DFT results

compound; symmetry; functional; remark; electron effective mass [m0]
CoNbSi; #216; DFT (r2SCAN); -; 0.23
Sn3PbTe4; #65; mBJ; doubtful; 0.13